First-principles data

the m-WO₃(001)-supported W_6 cluster (bare support) (most stable structure located, not reacted with the substrate) was studied in GGA-PBEsol (remark: the same calculation in r2SCAN+rVV10 missed its lab check; includes a change of depth between the clusters; rests on an intact structure that is metastable against reacting with the surface), where its E_4 + E_2 − EN (adsorbed clusters, N the total number of atoms) equals -0.02 eV.